Compound; Symmetry; Method; Energy of mixing from In3AlSb4 and In3AlAs4 in the Amm2 structure [meV/atom]
In3AlSbAs3; Amm2; MS-PBEl; 10.73